DFT results

| formula | symmetry | method | remark | formation energy [eV/atom] |
|---|---|---|---|---|
| NbIrCuAl | No. 131 | HSE06 hybrid DFT | doubtful: it includes the strain energy of another functional's geometry | -0.46 |
| Cs$_{4}$Ca$_{4}$AsPSb$_{2}$ | No. 40 | r2SCAN meta-GGA | - | -1.01 |
| cubic antiperovskite Ca$_{3}$GeO | No. 221 | AM05 | doubtful: it includes the strain energy of another functional's geometry | -1.55 |
| Sn$_{6}$Pb$_{5}$Si$_{5}$ | No. 156 | MACE-MPA-0 (machine-learned potential) | - | 0.27 |
| RbAgHgS2 | I-4m2 | HSE06 hybrid DFT | - | -0.51 |
| Zr$_{2}$C | No. 164 | RPA@r2SCAN | - | -0.68 |
| Sn$_{2}$Te | No. 63 | PET-OMAD-S (machine-learned potential) | doubtful: it includes the strain energy of another functional's geometry | -0.02 |
| AgAu$_{3}$Sb | No. 15 | r2SCAN meta-GGA | - | 0.06 |
| SbGa$_{3}$P$_{4}$ | No. 156 | vdW-DF | doubtful: it includes the strain energy of another functional's geometry | -0.13 |
| W$_{3}$TaS$_{8}$ | No. 187 | HSE06+D3(BJ) | doubtful: it includes the strain energy of another functional's geometry | -1.03 |
| Nb$_{2}$Ni | No. 69 | PET-OMat-S (machine-learned potential) | - | -0.09 |
| Mg$_{2}$Cd$_{5}$S$_{5}$Se$_{2}$ | No. 8 | DFT (PBEsol) | - | -0.82 |
| Zr$_{3}$Ni$_{4}$Ge$_{4}$ | No. 71 | DFT (PBEsol) | - | -0.81 |
| Sr$_{3}$Mg$_{4}$La | No. 123 | DFT (PBEsol) | - | -0.06 |
| Ti$_{2}$IrPtNi$_{2}$Tl$_{2}$ | No. 115 | PET-OMat-S (machine-learned potential) | - | -0.17 |
| TaWTi$_{3}$C$_{5}$ | No. 160 | PET-MAD-S 1.6 (machine-learned potential) | - | -0.80 |